Computed values

DFT (PBEsol) predicts that W-doped antipolar o-Hf0.5Zr0.5O2 (Pbca) with 6.25% W and 3.12% compensating vacancies, both as fractions of the cation sites (zero pressure, one Zr15Hf14W2O64 SQS) (remark: not checked against measurements) has an energy relative to the polar Pca21 phase of -0.3 meV per formula unit.
HSEsol gives Ca on Ga's site in β-Ga2O3 (space group C2/m) (in its lowest form at each charge) (remark: the supercell may bias an open shell's anisotropy; not checked against measurements) a lowest principal value of the elastic dipole (positive if it expands the crystal) (charge +1, Fermi level at the valence band top) of 5.3 eV, a middle principal value of the elastic dipole (positive if it expands the crystal) (charge +1, Fermi level at the valence band top) of 13.1 eV and a highest principal value of the elastic dipole (positive if it expands the crystal) (charge +1, Fermi level at the valence band top) of 18.3 eV.
HSE06-D3(BJ)//r2SCAN+rVV10 gives the reaction [C2H2O2]H* + RuO4 → [C2H2O2]ORuO2(OH)* at a full inhibitor layer of acetic acid (bound by AcOH + OH* → C2H3O2* + H2O; 3.4 per nm²), less one molecule per cell, on amorphous SiO2 with 4.1 OH per nm² (1.45 nm² cell) (remark: not checked against measurements; one patch of a glass that a learned potential made; the slab has a lower form) a reaction energy (from the separated reactants to the adsorbed products) of -1.88 eV.
TASK gives O-deficient site (V_O) with 2 H added, close to the a-Al2O3/a-InGaZn4O7 interface (1.0 angstroms inside the InGaZn4O7 (amorphous) from interface 1) (remark: one site in one model; the glass itself may hold the carrier; the passivant doesn't stay bonded at the defect; the same calculation in HSE06 missed its lab check) a transition level above valence band of amorphous InGaZn4O7 (+4/+2) of 1.38 eV.
PBE0-D3(BJ) predicts that gaseous Ga(NMe2) has a dipole moment of 0.62 D, a HOMO energy of -6.02 eV, a computed HOMO-LUMO gap of 4.78 eV, a zero-point energy of 211.9 kJ/mol, a standard entropy at 298 K of 316 J/(mol K) and a harmonic wavenumber of the strongest infrared band of 2965 cm-1.
binary-encounter-Bethe (BEB) theory on Hartree-Fock orbitals with an ωB97M-V threshold gives gaseous MoOClI (name: chloroiodooxomolybdenum) (remark: not checked against measurements; its ionization threshold is unsure; Hartree-Fock's electronic state may differ from DFT's) an electron-impact ionization rate coefficient (Maxwellian electrons, kT = 2 eV) of 3.8e-16 m³/s, an electron-impact ionization rate coefficient (Maxwellian electrons, kT = 3 eV) of 3.1e-15 m³/s, an electron-impact ionization rate coefficient (Maxwellian electrons, kT = 5 eV) of 2e-14 m³/s and an electron-impact ionization rate coefficient (Maxwellian electrons, kT = 10 eV) of 9.7e-14 m³/s.
r2SCAN+rVV10 gives perovskite LaScO3 ((001) film at +2% biaxial strain, space group P21/m) (remark: not checked against measurements) a mean bond length of La of 2.526 Å, a shortest bond of La of 2.386 Å, an effective coordination number of La of 6.4, a largest displacement of La from its ideal site of 0.27 Å, a mean bond length of Sc of 2.116 Å and a shortest bond of Sc of 2.071 Å.
r2SCAN + Landauer transport gives the bcc Mo(110) / 7.5 F atoms per nm² / CsCl-type NiAl(110) junction (listed from the bottom up, matched at 9:6 surface cells, strained by up to 2.5%, each crystal's close-packed rows turned from the last one's by 16°) (remark: this method missed its lab check on sharp joins of pure metals; an idealized interface; a lower structure may exist) a specific resistance of 2.40 fΩ m², a mean electron reflection probability (incident from the lower Mo) of 72.9 %, a mean electron reflection probability (incident from the upper NiAl) of 71.5 % and a Landauer conductance per area of 0.3014 ×10¹⁵ S/m².
ωB97M-V/SMD//B3LYP-D4 predicts that the fourth transition state in the aqueous cleavage of the Si-N bond of Si(NHSiH3)(NH2)2-NHSiH3 (a cluster model of silicon nitride) by HF with H3O⁺ (3 further explicit waters, etchant at 1 mol/L, its parts already together, associative path; at this point: 2 H transfers) has a Si-N Wiberg bond order (bond to the leaving group) of 0.60, an intrinsic atomic orbital charge on the central Si of 1.74 e and an intrinsic atomic orbital charge on the leaving N of -1.12 e.
PBEsol ΔSCF on r2SCAN+rVV10 geometries gives a surface O atom (bonded to 3 Ti; 3.1 Å below the surface's top heavy atom; one of 6 alike) of fluorinated rutile-type TiO2(110) with 5.2 F/nm² in on-top sites and 5.2 F/nm² in bridge sites (remark: its lab check passed, but had no case like this; one of several forms of this termination; the surface is metastable, as it has a lower form) a core-level O 1s binding energy (from the vacuum level, calibrated to one measured line) of 537.75 eV and a core-level O 1s binding-energy shift (relative to the substrate's own line) of 0.71 eV.
r2SCAN+rVV10 predicts that the reaction MoO2Cl2 → MoO2Cl* + Cl* at a full inhibitor layer of butanoic acid (bound by nPrCOOH → C4H7O* + O* + ½ H2; 3.9 per nm²) on bare molybdenum(110) (simulation cell cross-section 1.54 nm²) (remark: not checked against measurements; the inhibitors move aside, over an unknown barrier) has a reaction energy (from the separated reactants to the adsorbed products) of -1.45 eV.
DFT (PBEsol) gives C-doped Σ13 (31-40)[0001] symmetric tilt grain boundary in hcp Ru (area per solute atom of 0.83 nm²) (remark: only its sign in r2SCAN was checked against measurements) a Rice-Wang change in the work of separation per solute atom (negative if embrittling) (solute left where the cleavage finds it) of 0.12 eV.
DD-RSH-CAM predicts that Ta_i in hawleyite (CdS) has a distance from the Ta atom to its nearest neighbour, S (charge +5) of 2.28 Å, a distance from the Ta atom to its nearest neighbour, S (charge +4) of 2.34 Å, a distance from the Ta atom to its nearest neighbour, S (charge +3) of 2.43 Å, a distance from the Ta atom to its nearest neighbour, S (charge +2) of 2.31 Å and a distance from the Ta atom to its nearest neighbour, S (charge +1) of 2.42 Å.
LAK on r2SCAN geometries predicts that an O atom (bonded to 1 In and 2 Ga; 3.58 Å from the defect) at interstitial H (charge -1; as a hydroxyl; nearest metals Zn at 2.5 Å, Ga at 2.5 Å, In at 2.7 Å, Ga at 2.8 Å and Ga at 2.8 Å) in amorphous 2:2:1 indium-gallium-zinc oxide (remark: such values missed their lab check; a learned potential made the glass; metals trap two of the electrons, and in HSE06 such forms are almost never as stable as charge +1) has a quadrupole coupling C_Q of ¹⁷O of 4.39 MHz.
r2SCAN on r2SCAN+rVV10 geometries predicts that one H2 molecule in Si44O66 model of amorphous SiOₓ with x = 1.5 (lowest-energy solute site in one amorphous cell, centred 3.02 Å from the nearest atom of the solute-free host, minimum solute–host separation r(H–O) = 2.67 Å) (remark: not checked against measurements; the glass is a bond-switching model) has a solution energy (from the free gas, negative if bound) of -0.06 eV.
HSE06 hybrid DFT gives Nb_Si in Si (spin magnetic moments of 0 and 1 μB in charge states +1 and 0, respectively) (remark: one vibration describes it poorly; such values missed their lab check) a Huang Rhys factor (charge +1, from the geometry of charge 0) of 21, an effective phonon energy (charge +1, along the +1/0 configuration coordinate) of 17 meV, a Huang Rhys factor (charge 0, from the geometry of charge +1) of 22 and an effective phonon energy (charge 0, along the +1/0 configuration coordinate) of 14 meV.
r2SCAN+rVV10 with HSE06 band edges predicts that Cr_Mo in molybdenite (MoS2) (space group P63/mmc) (remark: this method missed its lab check on levels) has a zero phonon line (hole capture at charge -1) of 1.10 eV, a relaxation energy (hole capture at charge -1) of 0.15 eV, a mean phonon energy (hole capture at charge -1) of 31 meV, a lower bound on the Huang Rhys factor (hole capture at charge -1) of 4.8, a classical barrier to nonradiative capture (hole capture at charge -1) of 1.51 eV and an emission width at 300 K (hole capture at charge -1) of 0.22 eV.
ωB97X-D3(BJ) gives the transition state for the gas-phase protolysis reaction MoOCl4 + N2H4 → MoO(NH2NH)Cl3 + HCl (on the singlet potential energy surface) a H-Cl distance (forming bond) of 1.49 Å and a H-Cl Mayer bond order (forming bond) of 0.60.
DFT (PBEsol) predicts that wz-Al0.75Sc0.25N with a cation-site Gd concentration of 8.33% (σ = 0, Al32Sc12Gd4N48 SQS (one configuration), homogeneous P reversal, wurtzite → h-BN-like → inverted wurtzite) has a spontaneous polarization (half the charge switched along c) of 108.2 μC/cm².
PBE0-D3(BJ)/SMD//B3LYP-D4 gives the aq. reaction forming Sb(OH)2(OOH) plus Sb(OH)3 from H2O2 plus Sb(OH)2(OSb(OH)2) (1 molar in pure water, molecules treated as undissociated, explicit solvent omitted) (remark: checked against only a few measurements) a Gibbs energy of reaction at 25 °C of 6.7 kJ/mol.
r2SCAN+rVV10 on rescaled r2SCAN geometries gives interstitial S in Ir (space group Fm-3m) (most stable site, S next to 6 Ir, S taken from S2 gas) (remark: not checked against measurements; the small cell strains the interstitial, raising its energy) a solution energy (without zero-point energy) of 4.37 eV and a solution energy (with zero-point energy from r2SCAN) of 4.44 eV.
r2SCAN+rVV10 predicts that the reaction BuCCH → C6H10* (in which the surface's Si-N bond parts; BuCCH = 1-hexyne) on amorphous Si3N4 with 4.3 NH2 and 4.3 NH per nm² (1.16 nm² cell) (remark: not checked against measurements; its edge-sharing tetrahedra may be unusually reactive; one patch of a glass that a learned potential made; the slab has a lower form) has a reaction energy (from the separated reactants to the adsorbed products) of -1.77 eV.
rev-vdW-DF2 gives a 3-atom copper cluster supported on monolayer PtSe2 in the 1T phase (putative global minimum, unreacted with the surface) (remark: the same calculation in r2SCAN+rVV10 missed its lab check; rests on an intact structure that is metastable against reacting with the surface) a binding energy per atom against isolated adatoms (positive if bound) of 0.30 eV, an energy to detach one atom as an isolated adatom of 0.67 eV, an energy per atom relative to the bulk metal of 1.48 eV and a binding energy per atom against free atoms (positive if bound) of 2.12 eV.
r2SCAN meta-GGA gives P_Hf in monoclinic HfO2 (space group P21/c) (charge -1, atom: P with 3 O at 1.65 to 1.70 Å, part of the defect) a Bader charge of P (ground state) of 2.27 e.